DFT results

We ran DFT-r2SCAN on Ga3CoYGe in I4mm and found that its absorption of a small sphere in water (400 to 700 nm) is 11 μm²/μm³ and its absorption of a small sphere in water (700 to 1350 nm) is 4.7 μm²/μm³.

When AlAuTa4C2 in P-6m2 is calculated with DFT-r2SCAN, the width of hyperbolic range is 0.00 eV and the mean interband ε2 from 800 to 2500 nm is 37.

When Sc8Ge3SbTe4 in R-3m is calculated with DFT-r2SCAN, the resistivity times mean free path along worst axis is 43.2 ×10⁻¹⁶ Ω m².

We ran DFT-r2SCAN on NbSc2Ba3O9 in P-3m1 and found that its states at the Fermi level per eV per atom of its element (Ba 5d) is 0.032, its states at the Fermi level per eV per atom of its element (Sc 3d) is 0.013, its states at the Fermi level per eV per atom of its element (Nb 4d) is 0.006 and its states at the Fermi level per eV per atom of its element (O 2p) is 0.47.

When In6Ir6Sr in Immm is calculated with DFT-r2SCAN, the states at the Fermi level is 0.73 per eV per atom.

When Cs3Cu2Cl5 in Pnma is calculated with r²SCAN + spin-orbit coupling, the r2SCAN gap with the coupling is 2.95 eV.

We ran r²SCAN+rVV10 on GaSr2SbP in P2_1/m and found that its mean Bader basin volume (Sr) is 21.1 Å³, its mean Bader basin volume (Ga) is 24.1 Å³, its mean Bader basin volume (Sb) is 48.1 Å³ and its mean Bader basin volume (P) is 35.2 Å³.

We ran DFT-HSE06 on AuAgFr2Cl6 in I4/mmm and found that its calculated least direct gap is 1.23 eV, its calculated band gap with spin-orbit coupling is 1.19 eV and its calculated least direct gap with spin-orbit coupling is 1.28 eV.

When Ru4WV5 in P4/mmm is calculated with DFT-r2SCAN, the states at Fermi level with spin-orbit coupling is 0.87 per eV per atom and the cohesive energy with spin-orbit coupling is 5.80 eV/atom.

When Pt2Ba5Ge in I4/mcm is calculated with DFT-r2SCAN, the resistivity times mean free path along worst axis is 81.8 ×10⁻¹⁶ Ω m² and the spin polarisation of current is -19 %.

When Al2Ga2Fe2Ba3O12 in P2_1 is calculated with r²SCAN+U shifted to the HSE06 gap, the onset of direct absorption at 1 per μm is 4.76 eV, the calculated onset above band gap is 0.02 eV, the onset of direct absorption at 10 per μm is 5.28 eV, the direct absorption at 589 nm is 0.00 per μm and the efficiency of an ideal solar cell 0.5 μm thick by direct absorption is 0.0 %.

When Ti2MnGeO6 in R3 is calculated with r²SCAN+U, the electrons per atom (filled shells, Ge 4p) is 1.1, the band centre from the valence band top (filled shells, Ge 4p) is -4.94 eV, the electrons per atom (filled shells, O 2p) is 5.0 and the band centre from the valence band top (filled shells, O 2p) is -4.39 eV.

When ZnVP2O7 in P-1 is calculated with r²SCAN+U, the elastic constant (C45) is -18.5 GPa, the elastic constant (C46) is 4.0 GPa and the elastic constant (C56) is -7.4 GPa.

When Ga5CuRu4 in P4/mmm is calculated with DFT-r2SCAN, the plasma frequency is 5.42 eV, the rms Fermi velocity is 5.07 ×10⁵ m/s, the resistivity times mean free path is 10.3 ×10⁻¹⁶ Ω m², the lowest plasma frequency is 3.59 eV, the highest plasma frequency is 6.13 eV and the resistivity times mean free path along best axis is 7.98 ×10⁻¹⁶ Ω m².

We ran DFT-r2SCAN on CoMnLaGe2 in I-4m2 and found that its net magnetic moment is 0.00 μB/atom.

We ran r²SCAN+rVV10 on MgTlCsBr4 in P2_1/m and found that its hole mass (at 7° from the normal to the bc plane) is 0.84 m_e, its hole mass (at 7° from c) is 1.5 m_e and its hole mass (along b) is 4.2 m_e.